First-principles data

| Formula | Space group | Functional | Remark | Result |
|---|---|---|---|---|
| ordered ZnS0.6Te0.4 | Imm2, #44 | GGA-PBEsol | doubtful | static permittivity 10.6 |
| BaLaGa2O6 | Fm-3m | HSE | - | energy of formation -2.25 eV/atom |